Computed values

formula  functional  remark  interfacial work of separation [J/m^2]
Au (111) [Fm-3m] on Ba3SiO5 (112) [I4/mcm]  r2SCAN+rVV10  this method failed a lab check: work of separation  0.544